## NV⁻ centre with side-site C and back-site Sn in (+0.5, +0.5, 0)%-strained 3C-SiC
PBE (216 sites) results
axial zero-field splitting: 758.6 MHz
transverse zero-field splitting E: 288 MHz
isotropic hyperfine coupling of ¹³C at C1: 59.2 MHz